Simulation summary

| crystal | symmetry | theory | result |
|---|---|---|---|
| La3SbO7 | Cmcm, no. 63 | r2SCAN shifted to the HSE06 gap | onset of direct absorption at 1 per μm 5.25 eV; calculated onset above band gap 0.63 eV; onset of direct absorption at 10 per μm 5.83 eV; direct absorption at 589 nm 0.00 per μm; efficiency of an ideal solar cell 0.5 μm thick by direct absorption 0.0 % |
| VRhCa2O6 | P2_1/c, no. 14 | r²SCAN | energy of formation -2.52 eV per atom |
| Zn6PdNi | P4/mmm, no. 123 | r²SCAN | interband ε2 (0.5 eV) 37; interband ε2 (0.75 eV) 18; interband ε2 (1 eV) 5.5; interband ε2 (1.25 eV) 3.1; interband ε2 (1.5 eV) 3.1; interband ε2 (2 eV) 11 |
| SrLaMo2O8 | I-4 | r2SCAN+U | elastic constant (C16) 21.2 GPa |